Computed values

| Compound | Symmetry | Case | Functional | Remark | Result |
|---|---|---|---|---|---|
| intermetallic Sc₂ZrZn | P4/mmm, no. 123 | - | DFT (r2SCAN) | - | atomic volume 21.2 Å³/atom |
| WMo₃S₄Se₄ | P6̄m2, no. 187 | neutral antisite S on the Se sublattice (SSe) (next to 3 Mo), 36-atom cell, μ_i = μ_i(pure element) | TM | doubtful: it includes the strain energy of another functional's geometry | formation energy -0.40 eV |
| Ge3Te4 | C2/m | (010) surface, 9.9 Å film | hybrid DFT (HSE06) | doubtful: the cells may differ in a second way, such as a distortion that only some of them made, so their differences needn't come from the stated change | work function 4.87 eV |
| tin germanide (SnGe₂) | Imma, no. 74 | (001) face, H-passivated thin film, t = 12.0 Å | hybrid DFT (HSE06) | - | E_vac − E_CBM 3.83 eV |